Calculated properties

## Cu(111) on an Al2O3(11−20) (corundum type) substrate
r2SCAN+rVV10 results
remark: this method failed a lab check: a work of adhesion's change between two substrates
interfacial cleavage energy: 1.09 J/m2
W_adh (upper limit 2 × metal surface energy): 1.09 J/m2
angle of contact: 114 degrees
experimental value: Cu on Al2O3 (a-Al2O3): work of adhesion 0.49 J/m² (liquid metal)

## orthorhombic Ag3Sn(001)/tetragonal ZnSb2O6(100) junction
r2SCAN+rVV10 results
remark: this method failed a lab check: work of separation
work of separation (WoS): 1.27 J/m2

## Al2NiZn (P4/mmm, tetragonal)
r2SCAN meta-GGA results
magnetic moment: 0.00 μB/atom

## cubic Na2O(111)/rhombohedral Th3N4(0001) junction, lattice match 2
r2SCAN+rVV10 results
work of separation (WoS): 0.545 J/m2
shortest interfacial contact distance: 2.16 Å
potential step due to the interface dipole: -1.57 eV

## P63mc ZnO(11-20) on Pnma CaTiO3(010)
r2SCAN+rVV10 results
work of separation (WoS): 2.27 J/m2
shortest interfacial contact distance: 1.94 Å
potential step due to the interface dipole: -0.0314 eV

## rhombohedral perovskite CuLaO3
r2SCAN+U results
magnetic moment: 0.00 μB/atom

## NiSi on a Si(110) substrate
r2SCAN with HSE06 band edges results
electron injection barrier: 0.502 eV
hole injection barrier: 0.617 eV
experimental value: NiSi on Si: Schottky barrier for electrons 0.65 eV (n-type Si, approximate value), Schottky barrier for holes 0.4 eV (p-type Si, optical barrier)

## cubic Au(111)/orthorhombic AlGaN2(100) [wurtzite (11-20)] junction, lattice match 3
r2SCAN+rVV10 results
remark: this method failed a lab check: work of separation
work of separation (WoS): 1.37 J/m2

## cubic Al(111)/rhombohedral BaTiF6(11-20) contact
r2SCAN+rVV10 with HSE06 band edges results
remark: this method failed a lab check: a barrier's change between two metals on one substrate
electron injection barrier: 0.535 eV
hole injection barrier: 6.10 eV

## trigonal TiTe2(0001)/hexagonal Sr3GaN3(0001) junction
r2SCAN+rVV10 results
remark: this method failed a lab check: work of separation
work of separation (WoS): 0.596 J/m2

## SnSe(100) [Pnma]/cubic PbTe(111) junction
r2SCAN+rVV10 results
work of separation (WoS): 0.387 J/m2
shortest interfacial contact distance: 3.41 Å
potential step due to the interface dipole: -0.201 eV

## BiInMgO6Zn (R3, rhombohedral)
HSE06 hybrid DFT results
calculated smallest direct band-gap energy Eg,dir: 2.30 eV
calculated Eg^SOC: 2.18 eV

## rhombohedral LaCuO3(10-14)/cubic AlP(110) junction
r2SCAN+rVV10 results
remark: this method failed a lab check: work of separation
work of separation (WoS): 3.20 J/m2

## tetragonal RuO2(100)/rhombohedral Ba2BiSbO6(10-14) junction
r2SCAN+rVV10 results
shortest interfacial contact distance: 1.97 Å
potential step due to the interface dipole: 1.27 eV

## Ni(001) on an orthorhombic perovskite-structured SrSnO3(001) substrate
r2SCAN+rVV10 results
remark: this method failed a lab check: a work of adhesion's change between two substrates
interfacial cleavage energy: 2.24 J/m2
W_adh (upper limit 2 × metal surface energy): 2.24 J/m2
angle of contact: 103 degrees

## Pt on BP(001)
r2SCAN meta-GGA results
interfacial energy σ: -0.637 J/m2